r2SCAN gives Sc2Ni3Be7 in P6/mmm a net spin moment of 0.00 μB/atom.